First-principles data

Within r2SCAN+rVV10 with HSE06 band edges, a film of MgSiN2(010) [Pna2_1] on Si3Ge(112) [P-4m2] [diamond structure (110)] is found to have a VBO (MgSiN2 relative to Si3Ge) of -2.69 eV and a CBO (MgSiN2 relative to Si3Ge) of 2.08 eV.
crystalline HfZr/a-HfSiO4, interfacial oxygen 4.5 nm⁻² was studied in r²SCAN (remark: a learned potential made the glass), where its metal work function after separation from the dielectric equals 3.721 eV and its rigid work of separation equals 1.944 J/m².